Simulation summary

Crystal & Symmetry & Method & Smallest eigenvalue of the plasma frequency tensor [eV] & ω$_p$,mid/ω$_p$,max (principal values) & Planar-surface α$_s$ [%] & Luminous transmittance in daylight (10 nm film) [%] & Localised surface plasmon Q factor (−ε$_1$/ε$_2$) for 633 nm light & Optical reflectance for 633 nm light [%] \\
\hline
Ca3InO4 & Pm-3m & r2SCAN & 3.24 & 1 & 63 & 98 & 0.00 & 2 \\